DFT results

| Compound | Functional | Electron drift speed at breakdown [10⁷ cm/s] |
|---|---|---|
| 1-µm-thick GaAs layer doped at 1 × 10¹⁵ cm⁻³ | PBE phonon scattering with HSE06-matched bands in an energy-diffusion equation | 0.512 |